At the DFT (LDA) level, C<sub>4</sub>H<sub>4</sub>O<sub>2</sub> (P2<sub>1</sub>) shows a theoretical band gap of 3.05 eV.

At the DFT-HSE06 level, Nb<sub>2</sub>W<sub>2</sub>CN<sub>2</sub> (Imm2) (same cell size and shape as Nb<sub>2</sub>Cr<sub>2</sub>CN<sub>2</sub>) shows a theoretical band gap of 0.00 eV.

At the PBEsol+DMFT level, AgRu (Pm-3m) shows a theoretical band gap of 0.00 eV.

According to DFT-PBEsol, MgCd<sub>3</sub> (Pmmn) (same cell size and shape as MgAg<sub>3</sub>) has a theoretical band gap of 0.00 eV. In the lab, unstrained MgCd3 (DO_19, P63/mmc) shows a band gap of 0 eV (a metal, no gap).